{"compound": "N segregated at the Σ5 (310)[001] symmetric tilt grain boundary in bcc Mo", "system": "areal solute density 1/0.78 nm⁻²", "method": "r2SCAN", "remark": "not checked against measurements", "interstitial free-surface segregation energy relative to bulk Mo, solute left where the cleavage places it (negative when bound) [eV]": -2.82}